{"compound": "(11-20)-oriented AlTaTiC surface", "space_group": "P-3m1", "system": "4.6 Å thick layer", "method": "DFT-r2SCAN", "surface energy [J/m2]": 2.74}
{"compound": "(010)-oriented Ag3O4 surface", "space_group": "P2_1/c", "system": "13.8 Å thick layer", "method": "MACE-MPA-0 (machine-learned potential)", "surface energy [J/m2]": 0.74}
{"compound": "(110)-oriented half-Heusler SnAuSc surface", "system": "6.8 Å thick layer", "method": "PET-OMAD-S (machine-learned potential)", "surface energy [J/m2]": 1.36}
{"compound": "Sr4PdPb", "space_group": "Pmn21", "system": "(100) surface, 5.3 Å film", "method": "PET-OMat-S (machine-learned potential)", "surface energy [J/m2]": 0.22}
{"compound": "orthorhombic MgSiN2", "space_group": "Pna21", "system": "(100) surface, 10.6 Å film", "method": "DFT-PBE", "remark": "doubtful: it includes the strain energy of another functional's geometry", "surface energy [J/m2]": 2.01}
{"compound": "(11-20)-oriented CuCo surface", "space_group": "R-3m", "system": "6.2 Å thick layer", "method": "EAM (force field)", "surface energy [J/m2]": 1.99}
{"compound": "(010)-oriented Ta2O5 surface", "space_group": "Cmmm", "system": "13.0 Å thick layer", "method": "DFT (LDA)", "surface energy [J/m2]": 0.90}
{"compound": "(11-20)-oriented ordered Hg0.8Zn0.2Se0.2Te0.8 surface", "space_group": "R3m", "system": "9.0 Å thick layer", "method": "PET-OMat-S (machine-learned potential)", "surface energy [J/m2]": 0.10}